DFT results

Within r2SCAN meta-GGA, a neutral Y vacancy (VY) (site 1 of 3) in Y₅InAl₄ in P4/mmm (40-atom supercell) is found to have a density of states within about 0.4 eV of the Fermi level of 0.505 states/eV per atom. Within r2SCAN meta-GGA, the (001) surface of LaSbO4 in C2/c (6.1 Å film) is found to have a surface energy of 1.14 J/m². Vanadium on the Cu site in L12 AuCu₃ in Pm3̄m (1-in-24 replacement) was studied in r2SCAN meta-GGA, where its density of states within about 0.4 eV of the Fermi level equals 0.345 states/eV per atom, its spin polarisation near the Fermi level equals 12.93 % and its largest spin moment on one atom equals 2.351 μB. Within HSE06 hybrid DFT, Ag₂GaBO₄ in I4̄ is found to have a calculated band gap of 2.10 eV. Within r2SCAN meta-GGA, a neutral Y-on-Sn antisite (8-fold site) in La2Y4Sn3O2 in I4/mmm (33-atom cell) is found to have a mean outward shift of the defect site's first shell of neighbours of 0.102 Å and a largest shift of a host atom of 0.166 Å. La₂PoTe in P4/mmm was studied in HSE06 hybrid DFT, where its calculated band gap equals 0.00 eV. Within DFT (PBEsol), Nb₃V₃Fe₂ in Fmmm is found to have a volume of 13.8 Å³ per atom. Co on the Ir site (CoIr) in LaIrAl₂ in R3m (1-in-16 replacement) was studied in vdW-DF2 (remark: doubtful: it includes the strain energy of another functional's geometry), where its substitution energy equals 1.46 eV. Within r2SCAN meta-GGA, the (010) surface of La₃Co₂Ge₄ in C2/m (4.2 Å thick film) (remark: doubtful: it includes the strain energy of another functional's geometry) is found to have a surface energy of 1.14 J/m². Os on the Ru site (OsRu) in BaRuO₄F in C2/m (1-in-4 replacement) was studied in DFT (PBEsol), where its net spin moment of the cell equals 4 μB and its largest spin moment on one atom equals 0.470 μB. Zr2Ti4TaMoGe4 in I4mm was studied in HSE06 hybrid DFT, where its formation energy equals -0.58 eV per atom. MoWTe₄ in Pmn2₁ was studied in r2SCAN+D3(BJ), where its density equals 8.426 g/cm³, its mean distance to the nearest neighbour equals 2.737 Å, its lattice constant a equals 3.497 Å, its lattice constant b equals 6.290 Å, its lattice constant c equals 14.16 Å and its mean distance from Mo to its 8 nearest neighbours equals 2.785 Å. Within vdW-DF-cx, La₈Ga₆AlTl in Fmm2 (remark: doubtful: it includes the strain energy of another functional's geometry) is found to have a formation energy of -0.51 eV per atom. Within HSE06 hybrid DFT, the (110) surface of Co₄ZnGa₃ in P4/mmm (8.0 Å thick film) is found to have a magnetic moment of 0.74 μB per atom. Within r2SCAN meta-GGA, Ag on the Bi site (AgBi) in Bi₂Ge₃O₉ in P6₃/m (1-in-4 replacement) is found to have a substitution energy of 5.60 eV. Within OFR2, the (010) surface of MgZnTe2 in Pna21 (17.7 Å film) is found to have an ionization energy of 5.55 eV. Within PET-OMat-S+D3(BJ) (machine-learned potential), a nanosheet of InGaSe₂ in P3m1 (3L) is found to have a cleavage energy of 0.32 J/m². Within optPBE-vdW, Cr on the S site (CrS) in gallium(II) sulfide in R3̄m (x_Cr = 7.14%) is found to have a net spin moment of the cell of 4.002 μB and a largest spin moment on one atom of 3.664 μB. Within rev-vdW-DF2, the (112̄0) surface of In₅NP₂Sb₂ in R3m (4.2 Å thick film) is found to have an ionization energy of 5.33 eV. The (100) surface of Cs₂MoOCl₅ in I4mm (3.6 Å thick film) was studied in DFT (PBEsol), where its surface energy equals 0.12 J/m². WCo2Ni in I4/mmm was studied in DFT (PBEsol) (remark: without LO-TO splitting), where its highest zone-center phonon equals 255 cm⁻¹. Within DFT (PBEsol), neutral P on the Ga site (PGa) (site 2 of 4) in Ga₄NP₃ in P3m1 (32-atom supercell, referenced to the pure elements) is found to have a formation energy of 1.31 eV. Within PET-OMat-S (machine-learned potential), dicobalt germanide in Pnma is found to have a formation energy of -0.15 eV per atom. The (11-20) surface of TaFeGe in P63mc (8.1 Å film) was studied in r2SCAN meta-GGA, where its work function equals 4.49 eV. Within r2SCAN+SOC, a neutral Al vacancy (VAl) (site 5 of 5) in Ti₃TaCoAl₅ in P4mm (40-atom supercell, referenced to the pure elements) (remark: doubtful: it includes the strain energy of another functional's geometry) is found to have a formation energy of 3.22 eV. A neutral Se vacancy (3-fold site) in orthorhombic Ga2Se3 in Imm2 (45-atom cell) was studied in DD-PBE0, where its calculated widest gap near the Fermi level equals 0.892 eV and its calculated gap between filled and empty levels equals 0.892 eV. Experimentally, undoped Ga2Se3 (β, Cc) has a band gap of 2.04 eV (77 K, indirect, electroabsorption). In₅GeSe₂S₂ in C2/m was studied in DFT (PBEsol), where its volume equals 22.8 Å³ per atom. Within r2SCAN meta-GGA, a (101̄0)-oriented film of Mg₃Y₃Pd₂Au (film thickness ~13 Å, plane indexed on the ordered lattice, Sc replacing the outermost Y atoms) is found to have a work function of 3.44 eV. Within r2SCAN+rVV10, Ni substituting for B (next to 1 As and 3 P) in B7P2As3Sb2 in R3m (1 in 28) is found to have a substitution energy of 1.00 eV. Within HSE06 hybrid DFT, the (110) surface of wurtzite-stannite copper cadmium germanium selenide (10.4 Å thick film) is found to have a surface energy of 0.19 J/m². Within BLYP, Rh on the Sn site (RhSn) in alpha-tin(II) sulfide (1-in-16 replacement) (remark: doubtful) is found to have a calculated widest gap near the Fermi level of 0.263 eV. As measured, undoped SnS (herzenbergite, Pnma) has a band gap of 1.1 eV (indirect). Within HISS, the (100) surface of PdCu₈ in I4/mmm (7.6 Å thick film) is found to have a density of states within about 0.2 eV of the Fermi level of 0.238 states/eV per atom.